DFT results

According to non-SCC DFTB (tight binding), cubic boron nitride (+1% uniaxial strain along [001]) has an E(ε) − E(0) of 1.220 meV per atom and a σ (uniaxial, tension positive) of 6.142 GPa.
According to vdW-DF2, zirconium disulfide (R3̄m) (-3% biaxial strain in the (0001) plane) has an E(ε) − E(0) of 21.48 meV per atom and a mean in-plane normal stress in the tension-positive convention of -4.745 GPa.
According to DFT (r2SCAN), MgCu2GeTe4 (I-42m) (+1.5% biaxial strain in the (001) plane) has an E(ε) − E(0) of 2.388 meV per atom and a mean in-plane normal stress in the tension-positive convention of 0.886 GPa.
According to DFT (PBEsol), Cu2O (Pn-3m) (+1.5% uniaxial strain along [110]) has an E(ε) − E(0) of 0.126 meV per atom and a σ (uniaxial, tension positive) of 0.219 GPa.
According to MACE-MPA-0 (machine-learned potential), Si₇C (Amm2) (-3% biaxial strain in the (010) plane, other dimensions held) has an E(ε) − E(0) of 18.03 meV per atom and a mean in-plane normal stress in the tension-positive convention of -5.725 GPa.
According to vdW-DF-C09, NaCuHgSnSe₄ (I4̄) (+2.4% biaxial strain in the (110) plane, other dimensions held) has an E(ε) − E(0) of 10.08 meV per atom and a mean in-plane normal stress in the tension-positive convention of 2.207 GPa.
At the PET-OMat-S+D3(BJ) (machine-learned potential) level, Be₂SnGeP₄ (I4̄) (-1% biaxial strain in the (001) plane) shows an E(ε) − E(0) of 1.660 meV per atom and a mean in-plane normal stress in the tension-positive convention of -1.492 GPa.
According to DFT (PBEsol), In2Al5P3As4 (R3m) (-3% uniaxial strain along [0001]) has an E(ε) − E(0) of 8.032 meV per atom and a σ (uniaxial, tension positive) of -3.658 GPa.